Computed values

With LDA, we obtain for monoclinic Sn4Ge2Si3C3 (Cm, No. 8) (remark: doubtful: it includes the strain energy of another functional's geometry) a mixing energy relative to Ge2SiC and Sn2SiC in the P3m1 structure of 7.273 meV/atom.